DFT results

When NaBiSiS4 (space group P4/nnc) is calculated with r2SCAN meta-GGA, the shear modulus is 6 GPa and the Young's modulus is 17 GPa. We ran r2SCAN+rVV10 on ordered CdAs<sub>0.5</sub>P<sub>0.5</sub> (space group P2<sub>1</sub>2<sub>1</sub>2<sub>1</sub>) and found that its shear modulus is 30 GPa and its Young's modulus is 78 GPa. We ran r2SCAN meta-GGA on Rb<sub>4</sub>KTlCd<sub>2</sub>Ga<sub>2</sub>Se<sub>8</sub> (space group P2<sub>1</sub>) and found that its shear modulus is 9 GPa and its Young's modulus is 24 GPa. When DyInI<sub>3</sub>Br (space group P2<sub>1</sub>/c) is calculated with r2SCAN+rVV10, the shear modulus is 7 GPa and the Young's modulus is 17 GPa. When potassium thorium boride (K<sub>6</sub>ThB<sub>48</sub>) (space group Pm-3m) is calculated with r2SCAN meta-GGA, the shear modulus is 115 GPa and the Young's modulus is 273 GPa. When NaN3 (space group C2/m) is calculated with r2SCAN+rVV10, the shear modulus is 13 GPa and the Young's modulus is 33 GPa. We ran r2SCAN+rVV10 on PdSnS4 (space group R-3m) and found that its shear modulus is 25 GPa and its Young's modulus is 63 GPa. When thorium iron hydride (Th<sub>4</sub>Fe<sub>3</sub>H<sub>22</sub>) (space group P-43m) is calculated with r2SCAN meta-GGA, the shear modulus is 40.4 GPa and the Young's modulus is 105 GPa. We ran r2SCAN+D4 on As2Te2S (space group R-3m) and found that its shear modulus is 22 GPa and its Young's modulus is 54 GPa. When titanium vanadium cobalt antimonide (TiVCo<sub>2</sub>Sb<sub>2</sub>) (space group I-42d) is calculated with r2SCAN meta-GGA, the shear modulus is 73 GPa and the Young's modulus is 188 GPa. We ran r2SCAN meta-GGA on luzonite-type In<sub>0.25</sub>Ga<sub>0.75</sub>N and found that its shear modulus is 92 GPa and its Young's modulus is 235 GPa. When palladium gold oxide (Pd<sub>5</sub>Au<sub>2</sub>O<sub>8</sub>) (space group P4<sub>1</sub>2<sub>1</sub>2) is calculated with DFT (PBEsol), the shear modulus is 32 GPa and the Young's modulus is 88 GPa. When ordered Ba<sub>0.5</sub>Sr<sub>1.5</sub>SiO<sub>4</sub> (space group P-1) is calculated with r2SCAN meta-GGA, the shear modulus is 44 GPa and the Young's modulus is 114 GPa. When aluminum tungsten oxide (AlW<sub>2</sub>O<sub>6</sub>) (space group P4<sub>2</sub>/mnm) is calculated with r2SCAN meta-GGA, the shear modulus is 153 GPa and the Young's modulus is 390 GPa. When Ca3YbVO5 (space group Cm) is calculated with r2SCAN+U, the shear modulus is 87 GPa and the Young's modulus is 213 GPa. When tantalum zinc germanide (Ta<sub>5</sub>ZnGe<sub>2</sub>) (space group I4/mcm) is calculated with r2SCAN meta-GGA, the shear modulus is 118 GPa and the Young's modulus is 297 GPa.